Computed values

Tl2YP2S7 (space group C2/c) / hybrid DFT (HSE06) / theoretical band gap Eg: 3.10 eV
Na2 Pa2 Pu1 Se6 (space group C2/m) / hybrid DFT (HSE06) / theoretical band gap Eg: 0.34 eV
V2W3 (space group P-1) / DFT (r2SCAN) / theoretical band gap Eg: 0.00 eV
Ag3SnBr2F6 (space group C2/m) / hybrid DFT (HSE06) / theoretical band gap Eg: 0.00 eV